{"compound": "a-InZnO (In:Zn = 1:3)", "system": "O atom (bonded to 4 Zn; 3.45 Å from the defect) at an O vacancy holding one H (charge +1; as H on metal; the missing O was bonded to 4 Zn; nearest metals Zn at 1.7 Å, Zn at 2.0 Å, Zn at 2.4 Å, Zn at 2.6 Å and Zn at 3.4 Å)", "method": "r²SCAN", "remark": "not checked against measurements; a learned potential made the glass; includes a lasting rearrangement of the glass; without the cell's charged background, about 0.2 eV higher per unit of positive charge; with the core hole its sign may differ", "ΔEB(O 1s, initial state) with respect to the pristine-film O average [eV]": 0.22, "ΔEB(O 1s, initial state) with respect to the same site in the defect-free cell [eV]": 0.15}
{"compound": "wurtzite GaN co-doped with Mg (25% of cation sites) and Ge (25% of cation sites)", "system": "zero stress, one Ga24Mg12Ge12N48 special quasirandom structure (SQS), single-domain", "method": "r²SCAN", "remark": "not checked against measurements", "stress-form piezoelectric constant (e33) [C/m²]": 0.89, "stress-form piezoelectric constant (e31) [C/m²]": -0.41, "stress-form piezoelectric constant (e15) [C/m²]": -0.27, "e31,f [C/m²]": -0.65}
{"compound": "a-Si3N4 slab terminated by NH2 (4.3 nm⁻²) and NH (4.3 nm⁻²)", "system": "reaction [C2H3O2]* + RuCp2 → C5H5* + [C2H3O2]Ru(C5H5) (RuCp2 = bis(cyclopentadienyl)ruthenium) at a full inhibitor layer of acetic acid (bound by AcOH + NH2* → C2H3O2* + NH3; 4.3 per nm²), surface cell area 1.16 nm², p = 10 Pa", "method": "transition-state theory on ωB97M-V//r2SCAN+rVV10", "remark": "not checked against measurements; from a constrained structure, not a true saddle; its edge-sharing tetrahedra may be unusually reactive; one patch of a glass that a learned potential made; the slab has a lower form; with estimated vibrations", "log10[k(250 °C)/s⁻¹] for the adsorbed precursor state reacting": -34.8}
{"compound": "a-GaZnO (Ga:Zn = 1:2)", "system": "nearest metal to an H on metal at interstitial H (charge -1)", "method": "r2SCAN ΔSCF", "remark": "not checked against measurements; a learned potential made the glass; without the cell's charged background, about 0.2 eV higher per unit of positive charge; some sites include a lasting rearrangement of the glass; most sites probably have a lower form", "mean Zn 2p core-level binding-energy shift over 6 Zn sites (relative to the Zn mean in the defect-free film) [eV]": -0.01, "ΔEB(Zn 2p) relative to the Zn average in the defect-free film (minimum of 6 Zn sites) [eV]": -0.37, "ΔBE(Zn 2p) relative to the Zn mean in the defect-free film (max of 6 Zn sites) [eV]": 0.50}
{"compound": "O vacancy near the amorphous ZrO2/amorphous Al2O3 interface", "system": "5.2 Å into the amorphous Al2O3 from interface 1, total charge +1, reaction: H in the O vacancy → the vacancy + H on a nearby anion", "method": "r²SCAN", "remark": "one path at one site in one model; only H's modes are counted; not checked against measurements", "ΔE_ZPE‡ (forward, H) [eV]": -0.059, "ZPE correction to the forward barrier (D) [eV]": -0.042, "ΔE_ZPE,rev (H) [eV]": -0.158, "ΔZPE of the reverse barrier with deuterium [eV]": -0.112, "ΔZPE of reaction for H [eV]": 0.099, "zero-point energy correction to the reaction energy, with deuterium [eV]": 0.070}
{"compound": "one adsorbed Rh atom at an A-type step (square microfacet) of Rh(111) with an alternating Rh–Zn step edge", "method": "transition-state theory on PBEsol", "remark": "the same calculation in r2SCAN+rVV10 missed its lab check on barriers; the added element's arrangement is assumed", "Γ_hop per path on the terrace at 25 °C [s⁻¹]": 5.4e+09, "Γ_hop per path on the terrace at 100 °C [s⁻¹]": 1.8e+10, "Γ_hop per path on the terrace at 250 °C [s⁻¹]": 6.9e+10}
{"compound": "amorphous mixed oxide of indium, gallium and zinc in the atomic proportions 2:2:1", "system": "In atom (bonded to 5 O at 2.06 to 2.19 Å), quenched sample no. 6, free of defects", "method": "r2SCAN with semicore states", "remark": "such values missed their lab check, which had only other elements; a learned potential made the glass", "quadrupole coupling constant C_Q of ¹¹⁵In [MHz]": 229}
{"compound": "orthorhombic HfO2 (hafnia)", "space_group": "Pca21", "system": "Ni_i", "method": "HSE06", "d_min(Ni–O), q = +4 [Å]": 1.80, "d_min(Ni–O), q = +3 [Å]": 1.79, "d_min(Ni–O), q = +2 [Å]": 1.90, "d_min(Ni–O), q = +1 [Å]": 1.90, "d_min(Ni–O), q = 0 [Å]": 1.82, "d_min(Ni–O), q = -2 [Å]": 1.99}